First-principles data

compound  symmetry  system  theory  result
Ca2ZnAs2  I4/mmm  -  GW (G0W0@PBEsol)  calculated Eg 0.82 eV
ordered BaTi0.5Zr0.5O3  P4/mmm, #123  -  PBEsol  mean atomic volume 13.6 Å^3/atom
ordered Y3Sc0.5Ga0.5N4  P2/m, #10  -  PBEsol  formation energy -1.63 eV per atom
PbZnO2  P4/nmm, #129  (001) in-plane biaxial strain of +3%  PBEsol  lattice parameter a 4.100 Å; c 8.649 Å; volumetric mass density 6.959 g/cc; mean nearest-neighbor separation 2.201 Å; minimum distance from Pb to its nearest neighbors 2.345 Å; longest center-to-vertex distance in the Pb coordination polyhedron 2.345 Å